First-principles data

## trigonal Pt4S2Se3Te3 (P3m1, #156), Sb at the Te position (site 2 of 3), 1 in every 9 substituted
PBE+D3(BJ) results
density of states within about 0.4 eV of the Fermi level: 0.304 states/eV per atom

## simple cubic Se (Pm-3m)
DFT-LDA results
density of states within about 0.4 eV of the Fermi level: 0.479 states/eV per atom

## Nb2CP (P63/mmc), Ta substituting for Nb, 1 in 16
r2SCAN meta-GGA results
density of states within about 0.4 eV of the Fermi level: 0.328 states/eV per atom

## CoCuSi2 (Pmc21), (010) surface, 16.9 Å film
GGA-PBEsol results
surface energy: 1.92 J/m2